Computed values

[r2SCAN ΔSCF on r2SCAN+rVV10 geometries] clean Mo(110), surface Mo atom (bonded to 10 Mo, and to 2 Cl of the adsorbate; 0.1 Å above the adsorbate-free surface's top heavy atom) beside the adsorbed product of the step SiH2Cl* → SiH2* + Cl* (earlier: SiH2Cl2 dissociates at its bond to Cl), adsorbed at an areal density of 0.89/nm² (remark: its lab check passed, but had no case like this; the product may have lower forms): binding energy E_b of the molybdenum 3d5/2 level with respect to the Fermi energy after calibration to one experimental line = 227.84 eV, ΔBE(Mo 3d5/2) vs. the substrate peak = -0.06 eV, initial-state contribution to the Mo 3d5/2 core-level shift relative to the substrate peak = 0.17 eV, core-hole screening contribution to the Mo 3d5/2 BE shift relative to the substrate signal = -0.23 eV